Compound  Space group  Method  Net magnetic moment [μB per atom]
sodium iridate  C2/m, monoclinic  HSE06  0.17